Simulation summary

formula	space group	system	functional	result	experiment
Hf2GaC	R3m	-	PET-OMAD-S (machine-learned potential)	bulk modulus 130 GPa	-
rock-salt tantalum(II) oxide	-	in the TaC lattice	r2SCAN	mean distance to the nearest neighbour 2.231 Å; mean distance from the O site to its 6 nearest neighbours 2.231 Å	-
ordered TiTe0.5Se2.5	Pm	-	r2SCAN+D3(BJ)	density 5.634 g/cm³; mean distance to the nearest neighbour 2.509 Å; lattice constant a 5.353 Å; lattice constant b 3.577 Å; lattice constant c 9.583 Å; β of the conventional cell 96.76 °	-
Ga2PN	P4/mmm	+1.2% biaxial strain in the (001) plane	PET-OMAD-S (machine-learned potential)	lowest optical phonon at the zone centre (negative if imaginary) -252.3 cm⁻¹	-
Lu3GaN	Pm-3m	in the Sc3GaN lattice	rev-vdW-DF2	density of states within about 0.2 eV of the Fermi level 0.289 states/eV per atom	-
BeHgGe2P4	I-4	-	HISS	theoretical smallest direct gap 2.306 eV; hole mass (harmonic mean over directions) 0.235 m_e	-
Pb2SnS2Se	P3m1	-	PET-OMat-S (machine-learned potential)	lowest optical phonon at the zone centre (negative if imaginary) 24.69 cm⁻¹	-
CsK2I3	P-3m1	-	PBEsol	hole mass (harmonic mean over directions) 1.147 m_e; shear modulus (Hill average) 5.43 GPa; Young's modulus (Hill average) 14.04 GPa; elastic constant C11 17.92 GPa; elastic constant C12 6.26 GPa	-
B-type scandium sesquioxide	-	-	HSE06	theoretical band gap 5.23 eV	Sc2O3 (Ia-3): band gap 5.9 eV (single crystal)
LaBiO2Se	P2_1/m	under uniaxial strain of -3% in the [001] direction	DD-r2SCANH	theoretical smallest direct gap 3.809 eV	-
Ga2Al5P4Sb3	R3m	biaxially strained by +4.5% in the (11-20) plane	r2SCAN	lattice constant a 4.192 Å; lattice constant c 73.34 Å; density 3.527 g/cm³; mean distance to the nearest neighbour 2.495 Å; shortest distance from Sb to its first shell of neighbours 2.610 Å; longest distance from Sb to its first shell of neighbours 2.772 Å	-
Au2AgInSb	P3m1	-	PBEsol	resistivity times mean free path, ρλ (along c) 14.05 10⁻¹⁶ Ω m²	-